Computed values

gas-phase dissociation Zr(OMe)4(NHMe2)⁺ (in loosely held pieces) → Zr(OMe)3(NHMe2)⁺ + OCH3 by ωB97M-V//ωB97X-D3(BJ) (remark: not checked against measurements; DFT may falsely share the charge between the ion's pieces) -> dissociation energy at 0 K 1.19 eV
gas-phase dissociation SiMe3(hfac)⁺ (in loosely held pieces) → SiMe2(hfac)⁺ + CH3, hfac: hexafluoroacetylacetonato by ωB97M-V//ωB97X-D3(BJ) (remark: not checked against measurements) -> dissociation energy at 0 K 0.10 eV
gas-phase dissociation NbF5(thf)⁻ → NbF5⁻ + THF, thf: tetrahydrofuran by ωB97M-V//ωB97X-D3(BJ) (remark: not checked against measurements) -> dissociation energy at 0 K 0.65 eV
gas-phase dissociation TePhCl⁻ → TeCl⁻ + Ph by ωB97M-V//ωB97X-D3(BJ) (remark: not checked against measurements) -> dissociation energy at 0 K 2.05 eV
gas-phase dissociation In(NMe3)⁻ (in loosely held pieces) → In⁻ + NMe3 by ωB97M-V//ωB97X-D3(BJ) (remark: not checked against measurements; an atom's spin-orbit lowering may be too small) -> dissociation energy at 0 K 0.11 eV
the gas-phase dissociation Mo(CO)4(py)⁺ → Mo(CO)3(py)⁺ + CO, py: pyridine by ωB97M-V//ωB97X-D3(BJ) (remark: not checked against measurements; far from the other functionals) -> dissociation energy at 0 K 1.26 eV
gas-phase dissociation CrO2H(NMe2)⁺ (rearranged) → CrO2(NMe2)⁺ + H by ωB97M-V//ωB97X-D3(BJ) (remark: not checked against measurements; unsure, as CCSD(T) disagrees; the double hybrid and the other functionals disagree; spin-contaminated) -> dissociation energy at 0 K 4.49 eV
the gas-phase dissociation ScCl2(NiPr2)⁺ → ScCl2 + NiPr2⁺ (rearranged) by ωB97M-V//ωB97X-D3(BJ) (remark: not checked against measurements) -> dissociation energy at 0 K 0.80 eV